DFT results

1. a-InGaZnO<sub>4</sub> at a low density of 5.24 g/cm³, Zn atom (bonded to 3 O at 1.86 to 2.01 Å), quenched sample no. 1, free of defects: HSE06 on r²SCAN geometries (remark: such values missed their lab check; a learned potential made the glass) ⁶⁷Zn quadrupole coupling C_Q (eQV_zz/h) 47.4 MHz
2. Hf_ad on free-standing ML InSe: HSE06 (remark: the same atoms are lower as another defect; such sites, shapes and spins missed their lab check) Bader (QTAIM) charge of the Hf atom, q = +1 1.70 e, net spin magnetic moment (q = 0) 0.0 Bohr magnetons, shortest Hf–Se interatomic distance at charge 0 2.41 Å, Hf height above the top atomic layer in charge state 0 0.35 Å, Bader (QTAIM) charge of the Hf atom, q = 0 1.62 e
3. the reaction SiHOC(CH3)(CHC(CH3)(O))* → SiOC(CH3)(CHC(CH3)(O))* + H* on Rh(211): optB88-vdW//rev-vdW-DF2 (remark: the same calculation in rev-vdW-DF2 missed its lab check; a bond is so stretched that an adsorbate may be little more than its pieces) barrier height from the adsorbed reactant to the transition state 0.00 eV
4. gaseous CFBr2I, name: dibromofluoroiodomethane: ωB97M-V//ωB97X-D3(BJ) IE_v 9.82 eV, adiabatic ionization energy 9.68 eV
5. amorphous indium gallium zinc oxide with an atomic ratio of In:Ga:Zn = 2:1:1, O atom (bonded to 1 In and 3 Zn at 2.01 to 2.13 Å), quenched sample no. 1, free of defects: r2SCAN (remark: such values missed their lab check; a learned potential made the glass) C_Q (e²qQ/h) of ¹⁷O -3.31 MHz, η<sub>Q</sub> 0.83
6. substitutional C on the Rh site 3.3 Å below the Si-terminated (011) surface of MnP-type RhSi, lattice constants ordered b < a < c, carbon displaced from the site upon relaxation: r²SCAN+rVV10 on rescaled rev-vdW-DF2 geometries (remark: the same calculation in rev-vdW-DF2 missed its lab check on pure metals; a whole plane shifted sideways, so it may depend on the slab's size) substitution energy of C for Rh (C referenced to gas-phase CH<sub>4</sub> minus 2 H<sub>2</sub>, Rh to solid Rh) 5.23 eV
7. hydroxylated anatase TiO2(001), with 4.7 terminal OH per nm², O atom (in C9H21O6Ti; bonded to C and O; accepting an H bond from O) of the adsorbed product of the step O-Ti(OiPr)3* + O3 → O-Ti(OiPr)2(OCMe2-OOOH)* (earlier: Ti(OiPr)4 binds at O-H and loses OiPr as iPrOH), coverage 0.78 per nm²: r²SCAN+rVV10 (remark: the real surface's full reconstruction is left out; the product may have lower forms) d_O-C 1.43 Å, O-O bond distance 1.52 Å, hydrogen-bond distance to the H of the donor O–H group 1.77 Å, Δz above the uppermost heavy atom of the adsorbate-free surface 2.6 Å
8. 4H-SiC [P63mc], B on C's site next to interstitial O, in its lowest form at each charge: r2SCAN (remark: not checked against measurements) defect relaxation volume in charge state +1 at E<sub>F</sub> = E<sub>VBM</sub> 12.5 Å³, relaxation volume for q = +1, E<sub>F</sub> at the CBM 12.8 Å³, biaxial strain coefficient of the formation energy ((001) plane, tensile strain positive) in charge state +1, Fermi energy at the valence-band maximum -414 meV/%, dE_f/dε for uniaxial stress ∥ [100] (ε > 0 in tension, q = +1, E<sub>F</sub> = E<sub>VBM</sub>, min. over orientations) -187 meV/%, max. dE_f/dε over orientations (uniaxial stress ∥ [100], tensile ε > 0, q = +1, E<sub>F</sub> = E<sub>VBM</sub>) -123 meV/%
9. α-cristobalite SiO2(101) with 4.9 single silanols per nm², surface O atom (bonded to Si, and to Si of the adsorbate; 0.3 Å below the adsorbate-free surface's top heavy atom) beside the adsorbed product of the step O-SiH3* + O3 → O-SiH2(OOOH)* (earlier: SiH3(NiPr2) binds at O-H and loses NiPr2 as HNiPr2), coverage 0.61 per nm²: r²SCAN on r²SCAN+rVV10 geometries (remark: the product may have lower forms) ground-state q<sub>Bader</sub>(O) -1.63 e, atoms-in-molecules (AIM) charge on O with the core vacancy present and its charge counted -0.92 e
10. gaseous SiMe3(SMe)⁺, doublet, cation of: (methanethiolato)trimethylsilane: ωB97X-D3(BJ) Si–C interatomic distance (central atom to ligand) 1.851 Å, d(Si–S) 2.282 Å, smallest C–Si–C valence angle 115 deg, largest angle subtended at Si by two C atoms 116 deg, smallest C–Si–S bond angle 101 deg, widest C–Si–S angle 104 deg
11. Si [Fd-3m], ordered alloy with C on 1 of 16 Si sites, neutral Si15C cell of symmetry F-43m, in shear on (111) along [11-2], other stresses relaxed: r2SCAN elastic strain energy per atom at a shear strain of 21% 124.9 meV atom⁻¹, elastic strain energy per atom at a shear strain of 24.5% 160.3 meV atom⁻¹, elastic strain energy per atom at a shear strain of 28% 197.1 meV atom⁻¹, elastic strain energy per atom at a shear strain of 31.5% 234.8 meV atom⁻¹, elastic strain energy per atom at a shear strain of 35% 272.1 meV atom⁻¹
12. zinc-blende SiGe, platinum on the silicon site (PtSi), atomically ordered alloy, global-minimum geometry for each charge state q: HSE06 (remark: the same atoms are lower as another defect; the spin is unsure; not checked against measurements) (0/−) thermodynamic transition level above the valence band edge 0.77 eV, shift per unit pressure of the (0/-1) defect level measured from the valence band edge, E<sub>T</sub> − E<sub>V</sub> 4 meV/GPa, pressure coefficient of the energy separation from the (0/-1) level up to the CBM -21 meV/GPa